DFT results

When CdHgSTe in P3m1 is calculated with DFT (PBEsol) (remark: doubtful), the Hill-averaged shear modulus GH is 11.83 GPa, the modulus of elasticity (Hill average) is 32.78 GPa, the elastic stiffness constant C11 is 62.17 GPa, the elastic stiffness constant C12 is 42.70 GPa, the elastic stiffness constant C13 is 34.10 GPa and the elastic stiffness constant C33 is 83.13 GPa.

We ran DFT-LDA on Ga2TeSe in R3m and found that its cell volume per atom is 26.2 Å3/atom.

We ran DFT (r2SCAN) on Al5InPAs5 in Pm and found that its volumetric mass density is 3.894 g/cm^3, its mean nearest-neighbor separation is 2.443 Å, its length of lattice vector a is 6.989 Å, its cell length b is 4.036 Å, its lattice parameter c is 9.906 Å and its ∠(a, c) of the conventional cell is 90.03 °.

We ran PBE0@PBE on an atomically thin sheet of ordered SnSe0.5S1.5 in #164 (3 layers) and found that its calculated band gap is 2.59 eV.